Ta3WMo8 [P1]
functional: BEEF-vdW
density of states within about 0.4 eV of the Fermi level: 0.510 states/eV per atom

Au$_{3}$Cu$_{12}$Zn$_{11}$Ag [Fmm2]
functional: HSE06
remark: doubtful
density of states within about 0.4 eV of the Fermi level: 0.244 states/eV per atom

WMo14Al [P4/mmm]
functional: vdW-DF-C09
density of states within about 0.4 eV of the Fermi level: 0.592 states/eV per atom

MnRhSb [F$\bar{4}$3m], In at the Sb position (In$_{Sb}$), 1 of 8 replaced
functional: PBEsol
density of states within about 0.4 eV of the Fermi level: 0.676 states/eV per atom
spin polarisation near the Fermi level: 5.12 %
net spin moment of the cell: 26.84 μB
largest spin moment on one atom: 3.706 μB